Computed values

Crystal, Space group, Theory, Result
Al2 C4 Ti5 V1, P3m1, DFT (r2SCAN), mean atomic volume 12 A^3/atom
Y2 Zn2 Zr3, R3m, DFT (r2SCAN), density 6.038 g cm⁻³; avg. NN distance rNN 2.893 Å; a-axis lattice constant 4.982 Å; unit cell dimension c 22.35 Å; average Y-site bond length (first coordination sphere) 3.276 Å